Computed values

* (110) Cu3FeZr4 surface [P4/mmm], d_slab = 9.0 Å: r2SCAN net spin moment 0.19 μ_B/atom
* BeTe (beryllium telluride) [R-3m], As_Te, 1-in-26 replacement: HSE06+D3(BJ) (remark: doubtful: it includes the strain energy of another functional's geometry) substitutional energy 1.26 eV
* AuCuNi3Sn2 [Cm], (010) surface, 5.9 Å film: r2SCAN average nearest-neighbour interatomic distance 2.454 Å, z_max − z_min of the slab's atomic positions 4.132 Å, min. internuclear distance 2.362 Å
* LiNbO3-type ZnSnO3 [R3c]: PBEsol+D3 cell volume per atom 11.3 Å³ per atom
* (010) Fe2CoSe4 surface [C2/m], d_slab = 6.9 Å: BEEF-vdW E_vac − EF 5.11 eV
* MgYCu [P-62m]: r2SCAN DOS near EF (about ±0.4 eV) 0.796 states/eV per atom
* Zr3S5Se [P1], Br_Se, 1-in-4 replacement: LDA (remark: doubtful: it includes the strain energy of another functional's geometry) substitutional energy -0.95 eV
* Pt6ScY5 [C2/m], neutral V_Pt (next to 6 Pt, 1 Sc and 7 Y), 24-atom simulation cell, with respect to the elemental phases: HSE06 (remark: doubtful: it includes the strain energy of another functional's geometry) defect formation energy 2.22 eV
* FeSi-type ruthenium monosilicide, Zn_Si, 1-in-16 replacement: WC (remark: doubtful: it includes the strain energy of another functional's geometry) substitutional energy 1.45 eV
* CsAgSe4 [P212121], neutral Se vacancy (next to 1 Ag and 1 Se), 24-atom cell, from the pure elements: MACE-MPA-0 (machine-learned potential) defect formation energy 0.36 eV
* Pd8GaGe2 [Immm]: HSE06 (remark: doubtful: it includes the strain energy of another functional's geometry) E_form -0.64 eV atom⁻¹
* (100) NiCoCaSi2 surface [I-4m2], d_slab = 5.8 Å: rMS-RPBEl DOS near EF (about ±0.2 eV) 0.588 states/eV per atom
* (110) Pd3RhSc4 surface [P4/mmm], d_slab = 11.3 Å: mBEEF (remark: doubtful: it includes the strain energy of another functional's geometry) surface formation energy 1.31 J/m^2
* La2Ir4InAs3 [P-4m2]: r2SCAN DOS near EF (about ±0.4 eV) 0.473 states/eV per atom
* Cs2ZrO3 (cesium zirconate) [Cmcm], neutral V_O (6-fold site), 36-atom simulation cell, with respect to the elemental phases: LDA (remark: doubtful: it includes the strain energy of another functional's geometry) defect formation energy 6.95 eV
* Y6AsBi3Sb2 [C2]: SevenNet-l3i5 (machine-learned potential) cell volume per atom 30.1 Å³ per atom